First-principles data

PET-OMAD-S (machine-learned potential) run on YRh2Sn in I4/mmm, tetragonal finished: bulk modulus = 147 GPa
WC run on Sr2PdPt in R3m, rhombohedral finished: bulk modulus = 35 GPa